When the gas-phase reaction Pb(OMe)2 → PbH(OMe) + HCHO is calculated with ωB97M-V//PBE0-D3(BJ) in PySCF (remark: not checked against measurements), the 298 K reaction enthalpy is 142.0 kJ/mol.

We ran RPBE//r²SCAN+rVV10 on the etch step *RhCl + *Cl → RhCl2(g) (the Rh is an adatom, and takes Cl from the terrace) on (111) surface of rhodium carrying 1.0 Cl per nm² on the terrace (surface unit cell of 0.99 nm²) (remark: not checked against measurements; its electronic state is in doubt; r2SCAN+rVV10's magnetism here may be an artefact; the open-shell product is less sure) and found that its ΔE_rxn (to separated products) is 2.55 eV and its desorption energy (E_des) of the gas-phase product is 2.84 eV.

When an H atom (neighbours In at 1.87 Å (which has 5 O), In at 2.33 Å (6 O); nearest O at 2.65 and 2.71 Å) at interstitial H (charge -1; as H on metal; nearest metals In at 1.9 Å, In at 2.3 Å, In at 2.7 Å, In at 3.2 Å and Ga at 3.4 Å) in amorphous In-Ga-O with In:Ga = 1:1 is calculated with HSE06 on r²SCAN geometries (remark: such values missed their lab check, which had only other elements; a learned potential made the glass; usually not the lowest form at this charge), the C_Q (e²qQ/h) of ²H is 0.042 MHz and the EFG tensor asymmetry is 0.29.

When interstitial H near the interfaces of the Si(110)/SiO2/HfO2 stack (2.7 Å into the amorphous SiO2 from interface 3, the second interface of SiO2 with HfO2, bonded to 1 O at charge +1, bonded to 2 Hf at charge -1, Fermi level at the VBM of Si, against H2 molecules) is calculated with HISS (remark: one site in one model; not checked against measurements), the formation energy, charge state 0 is 2.27 eV.